Compound & Symmetry & Functional & Result \\
\hline
U6Fe16Si7C & Fm-3m & r2SCAN meta-GGA & average Bader charge of U 1.25 e; average Bader charge of Fe -0.10 e; average Bader charge of Si -0.61 e; average Bader charge of C -1.68 e \\
Co₂LiKCl₆ & C2/c & r2SCAN+U+rVV10 & average Bader charge of K 0.87 e; average Bader charge of Li 0.90 e; average Bader charge of Co 1.24 e; average Bader charge of Cl -0.71 e \\
Ga₃RhScY₂Si₂ & Amm2 & r2SCAN meta-GGA & average Bader charge of Y 1.59 e; average Bader charge of Sc 1.53 e; average Bader charge of Rh -1.35 e; average Bader charge of Ga -0.11 e; average Bader charge of Si -1.51 e \\
Pt₅Pr & P6/mmm & r2SCAN meta-GGA & average Bader charge of Pr 1.86 e; average Bader charge of Pt -0.37 e \\
ZrAuZn & P-6m2 & r2SCAN meta-GGA & average Bader charge of Zr 1.45 e; average Bader charge of Au -1.29 e; average Bader charge of Zn -0.16 e \\
Fe₅Mn₃ & Cmmm & r2SCAN meta-GGA & average Bader charge of Mn 0.18 e; average Bader charge of Fe -0.11 e \\
Na₂K₂F₅ & C2/m & r2SCAN meta-GGA & average Bader charge of K 0.88 e; average Bader charge of Na 0.90 e; average Bader charge of F -0.71 e \\
PaCuSi & P63/mmc & r2SCAN meta-GGA & average Bader charge of Pa 1.60 e; average Bader charge of Cu -0.81 e; average Bader charge of Si -0.79 e \\
Ru2InSn & P4/mmm & r2SCAN meta-GGA & average Bader charge of Ru -0.65 e; average Bader charge of In 0.61 e; average Bader charge of Sn 0.69 e \\
In₅AgSe₈ & C2 & r2SCAN+rVV10 & average Bader charge of Ag 0.28 e; average Bader charge of In 1.11 e; average Bader charge of Se -0.73 e \\
AgCuMg₆ & I4/mmm & r2SCAN meta-GGA & average Bader charge of Mg 0.77 e; average Bader charge of Cu -2.06 e; average Bader charge of Ag -2.55 e \\
EuKRb₂F₆ & P2₁/c & r2SCAN meta-GGA & average Bader charge of Rb 0.91 e; average Bader charge of K 0.89 e; average Bader charge of Eu 2.25 e; average Bader charge of F -0.83 e \\
(C₈H₁₄N₂)Br₂ & P1̄ & r2SCAN+rVV10 & average Bader charge of C 0.04 e; average Bader charge of H 0.24 e; average Bader charge of N -1.13 e; average Bader charge of Br -0.74 e \\
Na₂VCO₇P & P2₁ & r2SCAN+U & average Bader charge of Na 0.90 e; average Bader charge of V 2.03 e; average Bader charge of C 2.32 e; average Bader charge of P 3.88 e; average Bader charge of O -1.43 e \\
PtNi & Cmcm & r2SCAN meta-GGA & average Bader charge of Ni 0.40 e; average Bader charge of Pt -0.40 e \\
Pd₄Sc₃Y₂Si₆ & Immm & r2SCAN meta-GGA & average Bader charge of Y 1.67 e; average Bader charge of Sc 1.59 e; average Bader charge of Pd -1.01 e; average Bader charge of Si -0.68 e \\
BiAgLi₂F₆ & R3 & r2SCAN meta-GGA & average Bader charge of Li 0.92 e; average Bader charge of Ag 0.79 e; average Bader charge of Bi 2.22 e; average Bader charge of F -0.81 e \\
ZrMnGa & Imma & r2SCAN meta-GGA & average Bader charge of Zr 1.14 e; average Bader charge of Mn -0.26 e; average Bader charge of Ga -0.87 e \\
IrRu₂O₆ & P321 & r2SCAN meta-GGA & average Bader charge of Ru 1.88 e; average Bader charge of Ir 1.81 e; average Bader charge of O -0.93 e \\
Tl2Cu2MnBr6 & C2/m & r2SCAN+U+rVV10 & average Bader charge of Tl 0.71 e; average Bader charge of Cu 0.50 e; average Bader charge of Mn 1.35 e; average Bader charge of Br -0.63 e \\
MgRb₂HF₃ & Immm & r2SCAN meta-GGA & average Bader charge of Rb 0.87 e; average Bader charge of Mg 1.76 e; average Bader charge of H -0.79 e; average Bader charge of F -0.90 e \\
K₂SiS₄ & C2/m & r2SCAN+rVV10 & average Bader charge of K 0.84 e; average Bader charge of Si 2.69 e; average Bader charge of S -1.09 e \\
GaMgF₅ & C222₁ & r2SCAN meta-GGA & average Bader charge of Mg 1.80 e; average Bader charge of Ga 2.22 e; average Bader charge of F -0.80 e \\
Bi₂MgCaNa₂ & Pmc2₁ & r2SCAN+rVV10 & average Bader charge of Na 0.80 e; average Bader charge of Ca 1.39 e; average Bader charge of Mg 1.46 e; average Bader charge of Bi -2.23 e \\
Al₉Sr₃Ba₂ & R3̄m & r2SCAN meta-GGA & average Bader charge of Ba 0.99 e; average Bader charge of Sr 1.25 e; average Bader charge of Al -0.64 e \\
Zn₄Ni₁₅Co & P4/mmm & r2SCAN meta-GGA & average Bader charge of Co 0.25 e; average Bader charge of Ni -0.10 e; average Bader charge of Zn 0.31 e \\
Ca3(BO3)P & P63/mmc & r2SCAN meta-GGA & average Bader charge of Ca 1.53 e; average Bader charge of B 2.41 e; average Bader charge of P -2.13 e; average Bader charge of O -1.62 e \\
AlNb₂B₆ & P6/mmm & r2SCAN meta-GGA & average Bader charge of Nb 1.36 e; average Bader charge of Al 2.35 e; average Bader charge of B -0.84 e \\
Pr₉Sb₅O₅ & P4/n & r2SCAN+rVV10 & average Bader charge of Pr 1.78 e; average Bader charge of Sb -1.77 e; average Bader charge of O -1.43 e \\
Zn₄NbZr₃ & P4/mmm & r2SCAN meta-GGA & average Bader charge of Zr 1.14 e; average Bader charge of Nb 0.52 e; average Bader charge of Zn -0.98 e \\
La6BiSe5 & C2/m & r2SCAN+rVV10 & average Bader charge of La 1.54 e; average Bader charge of Bi -1.63 e; average Bader charge of Se -1.52 e \\
Ir₃MgSr₂Sb₄ & P4̄m2 & r2SCAN meta-GGA & average Bader charge of Sr 1.42 e; average Bader charge of Mg 1.57 e; average Bader charge of Ir -1.25 e; average Bader charge of Sb -0.17 e \\